Calculated properties

When an Ag_Zn-H_i pair in cubic ZnS (charge 0, atom: S with 3 Zn at 2.29 to 2.31 Å and 1 Ag at 2.42 Å, 2.4 Å from the defect) is calculated with r2SCAN, the ground-state q_Bader(S) is -0.90 e and the defect-induced change in the Bader charge on sulfur is 0.04 e.

We ran r2SCAN on interstitial S in TiSi2 (space group Cmcm) (another low site, S next to 2 Si and 3 Ti, host Si displaced off the lattice sites, 1.13 Å from the nearest ideal Si site) and found that its net Bader charge of sulfur is -1.52 e and its S Bader volume is 16.1 Å3.